{"compound": "NiCl2/SiH2I2 thermal ALD of NiSi (NiCl2 dosed first) on Ni/Si-terminated NiSi(111)", "system": "doses: 10 Pa for 2 s then 100 Pa for 10 s, with 5 s purges", "method": "a mean-field microkinetic model on RPBE//rev-vdW-DF2 (worse than guessing on published processes)", "remark": "this model missed its lab check; growth from the precursor alone may be false; some by-products' volatility is assumed; self-limited growth, off the film's composition", "net growth per cycle (GPC) of Ni at 400 °C [atoms/nm²]": 0.25, "net growth per cycle (GPC) of Si at 400 °C [atoms/nm²]": 0.097}
{"compound": "thermal ALD of Ni2Si on Ni-terminated δ-Ni2Si(100) (axes b < a < c) from Ni(iPr-dad)2, then Si2Cl6, then H2", "system": "doses: 10 Pa for 2 s then 100 Pa for 10 s then 100 Pa for 10 s, with 5 s purges, iPr-dad: 1,4-diisopropyl-1,4-diazabutadiene", "method": "a mean-field microkinetic model on r2SCAN+rVV10//rev-vdW-DF2 (worse than guessing on published processes)", "remark": "this model missed its lab check; growth from the precursor alone may be false; the model has no sink for the precursor's carbon, so any that stays limits growth; some by-products' volatility is assumed; no growth of Ni2Si, with solid Si3N4 favoured; that may be false, as this functional puts deposition too far uphill; not yet steady", "net growth per cycle (GPC) of Ni at 100 °C [atoms/nm²]": 0.00, "net growth per cycle (GPC) of Si at 100 °C [atoms/nm²]": 0.00}
{"compound": "thermal ALD of NiSi2 on Si-terminated NiSi2(111) from NiCp2, then SiH4, then H2", "system": "doses: 10 Pa for 2 s then 100 Pa for 10 s then 100 Pa for 10 s, with 5 s purges", "method": "a mean-field microkinetic model on RPBE//rev-vdW-DF2 (worse than guessing on published processes)", "remark": "this model missed its lab check; growth from the precursor alone may be false; the model has no sink for the precursor's carbon, so any that stays limits growth; no growth of NiSi2; that may be false, as this functional puts deposition too far uphill", "net growth per cycle (GPC) of Ni at 400 °C [atoms/nm²]": 0.00, "net growth per cycle (GPC) of Si at 400 °C [atoms/nm²]": 0.00}